First-principles data

| Crystal | System | Functional | Remark | Segregation energy from the same sort of site in bulk CoSi<sub>2</sub> (negative if bound) at the most stable site [eV] |
|---|---|---|---|---|
| P substituting for Si at the Σ5 (310)[001] symmetric tilt grain boundary in fluorite CoSi2 | 1.12 solute atoms per nm² | DFT (PBEsol) | not checked against measurements; a lower structure may exist | -0.55 |